Calculated properties

anatase TiO2 co-doped with 1 Sc and 1 Ta on Ti sites per 8 formula units (most stable ordering identified (P-42m), optimized at zero stress, undistorted anatase axes labeled so that a ≤ b) was studied in PBEsol on r2SCAN+rVV10 geometries (remark: not checked against measurements), where its average Born effective charge of Ta along the a axis equals 6.07 e, its average Born effective charge of Ta along the b axis equals 6.07 e, its average dynamical effective charge of tantalum in the c direction equals 6.97 e, its average Born effective charge of O along the a axis equals -3.13 e, its average Born effective charge of O along the b axis equals -3.13 e and its average dynamical effective charge of oxygen in the c direction equals -2.74 e.